DFT results

Calculations on VTaI6 (space group R3) with r2SCAN yield a K0 of 8 GPa.

Calculations on Ta3Se4 (space group P63/m) with r2SCAN yield a K0 of 83 GPa.